Computed values

crystal & functional & shortest distance to an Cu atom at the most stable adsorption site [Å] & elevation above the unadsorbed surface's outermost atom at the energetically lowest site [Å] & QTAIM (Bader) charge at the minimum-energy site [e] & abs(ms) of the adatom from Hirshfeld partitioning, lowest-energy adsorption site [μ_B] & ΔE(hcp − fcc) [eV] \\
\hline
a single Pt adatom on Cu(111) under 1.5% of biaxial tension & r²SCAN+rVV10 & 2.40 & 1.81 & -0.50 & 0.00 & 0.056 \\